Calculated properties

With r2SCAN, we obtain for AuCuGa$_2$La [#44] a quadrupole coupling size (Cu) of 2.71 MHz and a highest NQR line (Cu) of 1.43 MHz.